{"formula": "Co at the Σ11 (113) symmetric tilt boundary about [1-10] in fcc Ir", "case": "substituting for Ir, 1.17 solute atoms per nm²", "xc": "r2SCAN meta-GGA", "shortest Co-Ir distance [Å]": 2.53, "Bader charge of the Co solute [e]": 0.60, "expansion normal to the boundary, relative to the clean one [Å]": -0.02, "magnetic moment of the Co solute [μB]": 1.98}